First-principles data

Compound	Space group	Case	Theory	Result
Sn2V4C3Ge3	P3m1	on the lattice of Sn2Si4C3Ge3	DFT-PBEsol	near-Fermi-level density of states (DOS, window half-width ≈ 0.4 eV) 0.836 states/eV per atom; spin polarization around the Fermi energy 17.76 %; largest on-site spin moment 1.847 μB
HfTi3Nb2N6	P3m1	-	RPBE	near-Fermi-level density of states (DOS, window half-width ≈ 0.4 eV) 0.423 states/eV per atom
HgSn2ZnO4	P4/nmm	-	PBE+D3(BJ)	near-Fermi-level density of states (DOS, window half-width ≈ 0.4 eV) 0.205 states/eV per atom
Na9Ga4	Cmcm	-	DFT (LDA)	near-Fermi-level density of states (DOS, window half-width ≈ 0.4 eV) 0.405 states/eV per atom